Simulation summary

formula, symmetry, method, computed smallest direct gap [eV]
NbReSe4, "Pm, #6", rVV10, 1.041